Simulation summary

We ran PBEsol on MgCu2SnTeSe3 [#8] and found that its volume is 24.9 A^3/atom.

We ran MACE-MPA-0+D3(BJ) (machine-learned potential) on Al2S2BrI [Pmm2] and found that its volume is 24.3 A^3/atom.

We ran PBEsol on NbCu2 [#139] and found that its volume is 13.4 A^3/atom.

When Ba2Al3NiGe4 [#21] is calculated with PBEsol, the volume is 21.2 A^3/atom.

When Ba2Au2Sn [#71] is calculated with MACE-MPA-0 (machine-learned potential), the volume is 31.4 A^3/atom.

When ordered Ge0.5Sn0.5 [#51] is calculated with WC, the volume is 29.3 A^3/atom.

When AuAl3P4 [#156] is calculated with GFN1-xTB (tight binding), the volume is 21.4 A^3/atom.

We ran PBEsol on LiSb3O4Cl2 [#38] (biaxial ε∥ = +1%, (100) plane) and found that its volume is 16.4 A^3/atom.